CuAgC2 (space group C2/m) was studied in DFT (PBEsol), where its mean distance d_avg of the 2 nearest atoms from the C site equals 1.971 angstrom.